diamond-cubic Ge (Fd-3m), substitutional Ag impurity (Ag$_\text{Ge}$), charge-state-specific ground-state geometry by HSE06 (remark: the spin is unsure; a charge isn't stable at this strain) → transition level above the valence band top at -2% biaxial strain in the (001) plane in the most favourable orientation (0/-1) 0.063 eV, transition level above the valence band top at +2% biaxial strain in the (001) plane in the most favourable orientation (0/-1) -0.077 eV